{"compound": "Ru(0001) slab with an ordered (2×2) overlayer of O adatoms in threefold hcp positions (¼ monolayer)", "system": "Cl atom (bonded to Hf, and to 2 Ru of the surface) of intact adsorbed HfCl4, coverage 0.99 per nm²", "method": "r2SCAN ΔSCF on r2SCAN+rVV10 geometries", "remark": "not checked against measurements", "Cl 2p3/2 XPS chemical shift referenced to Cl bonded to Hf in the free HfCl4 molecule after addition of the adsorbate-free surface's work function [eV]": -2.12, "initial-state contribution to the chlorine 2p3/2 chemical shift from chlorine bonded to hafnium in HfCl4 vapour, corrected by adding the adsorbate-free substrate's work function [eV]": 0.62, "Cl 2p3/2 final-state shift (screening part only) vs. Hf-bonded Cl in HfCl4(g), after adding the adsorbate-free surface work function [eV]": -2.74}
{"compound": "α-cristobalite SiO2(101) with 4.9 single silanols per nm²", "system": "Cl atom (in Cl3GaHHfO2; bonded to Hf; one of 3 alike) of the adsorbed product of the step Ga-O-H* + HfCl4 → Ga-O-HfCl3* + HCl (earlier: GaMe3 binds at O-H and loses Me as CH4, then H2O replaces the grafted group's Me with OH, releasing CH4 (twice)), coverage 0.61 per nm²", "method": "PBEsol ΔSCF on r2SCAN+rVV10 geometries", "remark": "not checked against measurements; the product may have lower forms", "Cl 2p3/2 binding energy minus that of Cl bonded to Hf in gaseous HfCl4 [eV]": -1.81}
{"compound": "bare α-Al2O3(0001)", "system": "Cl atom (bonded to Si, and to Al of the surface) of intact adsorbed SiMe3Cl, coverage 0.73 per nm²", "method": "r2SCAN ΔSCF on r2SCAN+rVV10 geometries", "remark": "not checked against measurements; at best metastable, as a reacted form is lower", "ΔBE(Cl 2p3/2) relative to gas-phase (CH3)3SiCl (Cl bonded to Si) [eV]": 0.66, "initial-state part of the Cl 2p3/2 shift (relative to Cl bonded to Si in gaseous SiMe3Cl) [eV]": 1.70, "final-state (screening) part of the Cl 2p3/2 shift (relative to Cl bonded to Si in gaseous SiMe3Cl) [eV]": -1.04}